Simulation summary

| Compound | Space group | System | Functional | Calculated smallest direct gap [eV] |
|---|---|---|---|---|
| Rb2AgCoCl6 (10-10) | P-3m1, No. 164 | 5.9 Å thick film | N12-SX | 2.671 |